Computed values

Ru4NiAu (P4/mmm) by PBEsol (remark: without LO-TO splitting) → highest zone-center phonon 257 cm⁻¹